* KPb (P4/mmm): PBE (remark: doubtful: the cell and its end members may not have kept one structure) ΔH_mix from the Fm-3m end members K and Pb -56.17 meV atom⁻¹